DFT results

DFT (r2SCAN) run on single Rh interstitial in borosilicate glass containing four B per 15 Si atoms, q = 0, ensemble mean over amorphous models, lowest-energy site in each (remark: this method missed its lab check; the glass is a bond-switching model) finished: distance from Rh to its nearest neighbor = 2.10 Å